We ran r2SCAN ΔSCF on r2SCAN+rVV10 geometries on a Si atom (bonded to 2 H and 2 N, and to O of the surface) of intact adsorbed SiH2(NHtBu)2 on hydroxyl-covered monoclinic HfO$_2$($\bar{1}$11) with OH densities of 2.3 nm⁻² (terminal) and 2.3 nm⁻² (bridging) (at a coverage of 0.76/nm²) (remark: not checked against measurements) and found that its core-level Si 2p3/2 binding-energy shift (relative to Si bonded to 2 H and 2 N in gaseous SiH2(NHtBu)2) is -0.43 eV, its initial-state part of the Si 2p3/2 shift (relative to Si bonded to 2 H and 2 N in gaseous SiH2(NHtBu)2) is 0.92 eV and its final-state (screening) part of the Si 2p3/2 shift (relative to Si bonded to 2 H and 2 N in gaseous SiH2(NHtBu)2) is -1.35 eV.

When interstitial O at the (211) twin boundary in θ-CuAl2 (solute coverage 1.36 atoms/nm²) is calculated with PBEsol + Landauer transport (remark: the same calculation in r2SCAN missed its lab check on pure metals' clean boundaries; may include another fault beside the boundary; may not be converged), the solute-induced increase in specific grain boundary resistance is 0.055 fΩ m², the AR is 0.922 fΩ m², the average probability of electron reflection is 47.6 % and the Landauer conductance divided by cross-sectional area is 0.5167 ×10¹⁵ S/m².